Computed values

Calculations on BaSr2MgSi2O8 [P-3m1] with SevenNet-0+D3(BJ) (machine-learned potential) yield an E_form of -3.13 eV/atom.
Calculations on ZrHfSi4 [C2/m] with DFT (PBEsol) yield an E_form of -0.71 eV/atom.
With rev-vdW-DF2, we obtain for ordered CdS0.25Se0.25Te0.5 [Pm] an E_form of -0.38 eV/atom.
With r2SCAN+rVV10, we obtain for In2SeS [P-6m2] (remark: doubtful: it includes the strain energy of another functional's geometry) an E_form of -0.69 eV/atom.
Calculations on Nb4Se3 [R-3m] with DFT (PBE) (remark: doubtful: it includes the strain energy of another functional's geometry) yield an E_form of -0.22 eV/atom.
When SiC (phase not stated) is measured, the formation enthalpy is -65.3 kJ/mol, or -0.338 eV/atom (298 K). With r2SCAN+D3(BJ), we obtain for SiC [P3m1] (remark: doubtful: it includes the strain energy of another functional's geometry) an E_form of 0.24 eV/atom.
With PET-OMat-S (machine-learned potential), we obtain for InBN2 [P-4m2] an E_form of 0.01 eV/atom.
With DFT-LDA, we obtain for BiTaO4 [Cmmm] (remark: doubtful: it includes the strain energy of another functional's geometry) an E_form of -2.40 eV/atom.
With DFT (PBE), we obtain for VNbS4 [Pmma] an E_form of -0.69 eV/atom.
With DFT (PBE), we obtain for Hf3ZrNb2N6 [P3m1] an E_form of -1.51 eV/atom.
Calculations on Al2InGa3N3Sb3 [P31m] with DFT-LDA yield an E_form of -0.26 eV/atom.
With PET-OMat-S (machine-learned potential), we obtain for HfRuN2 [P3m1] (remark: doubtful: the cells may differ in a second way, such as a distortion that only some of them made, so their differences needn't come from the stated change) an E_form of -0.41 eV/atom.
Calculations on ordered Zn3Si0.5Ge0.5O [Imm2] with DFT-LDA (remark: doubtful: it includes the strain energy of another functional's geometry) yield an E_form of -0.26 eV/atom.
With PBE+D3(BJ), we obtain for PbZnTe2 [P-6m2] an E_form of -0.10 eV/atom.
Calculations on a sheet of SnSSe with RPBE yield an E_form of -0.30 eV/atom.
With DFT (PBE), we obtain for Ca3VO4 [Pm-3m] (remark: doubtful: it includes the strain energy of another functional's geometry) an E_form of -2.51 eV/atom.
With DFT (PBEsol), we obtain for Ti3Al3C5 [P6_3/mmc] an E_form of -0.49 eV/atom.
Calculations on Ta3NiAl2B [Fd-3m] with DFT (PBE) yield an E_form of -0.53 eV/atom.
With DFT (PBE), we obtain for Tb2Co14Ga3 [R3m] an E_form of -0.20 eV/atom.
With PET-MAD-S 1.6 (machine-learned potential), we obtain for Na4PtPdF12 [R-3m] an E_form of -2.20 eV/atom.
With DFT (PBE), we obtain for In2AlAs3 [C222] (remark: doubtful: it includes the strain energy of another functional's geometry) an E_form of -0.30 eV/atom.
With optB88-vdW, we obtain for ordered ReS1.25Se0.75 [P3m1] (remark: doubtful: it includes the strain energy of another functional's geometry) an E_form of -0.28 eV/atom.
Calculations on ZnSnPBi [Pmm2] with MACE-MPA-0 (machine-learned potential) yield an E_form of 0.02 eV/atom.
Calculations on ReMoO6 [P2_1/m] with DFT (PBE) yield an E_form of -1.77 eV/atom.